r2SCAN+rVV10 predicts that Pb-doped polar orthorhombic Hf0.5Zr0.5O2 (Pca2₁) with Pb on 6.25% of cation sites and charge-compensating vacancies on 3.12% of O sites (zero pressure, one Hf15Zr15Pb2O62 SQS) has a mean Bader charge on Pb atoms of 1.36 e, a mean Bader charge on Hf atoms of 2.72 e, a mean Bader charge on Zr atoms of 2.68 e and a mean Bader charge on O atoms of -1.35 e.